Calculated properties

Cd4Hg3S6Se (R3m, #160) (at 4 gigapascals) was studied in HISS+SOC, where its theoretical bandgap energy equals 1.02 eV.
Within r2SCAN, TiSiN2O (Cc, #9) is found to have a theoretical bandgap energy of 2.82 eV.
HfIrAg2 (P4/mmm) was studied in r2SCAN, where its theoretical bandgap energy equals 0.00 eV.
Within HSE06, MgZn2F6 (P-31m, #162) (at 12 gigapascals) is found to have a theoretical bandgap energy of 7.33 eV.
Within LAK, Fe2CoNiPd4P4 (I-42m, #121) (sheared by +4.5% between the [100] and [001] axes) is found to have a theoretical bandgap energy of 0.00 eV.
Within r2SCAN, Ti2W4CN5 (P3m1, #156) is found to have a theoretical bandgap energy of 0.00 eV.
MgZr2Al (P4/mmm, #123) was studied in HSE06, where its theoretical bandgap energy equals 0.00 eV.
In3Ga3Sb4As2 (P3m1, #156) was studied in SCAN, where its theoretical bandgap energy equals 0.00 eV.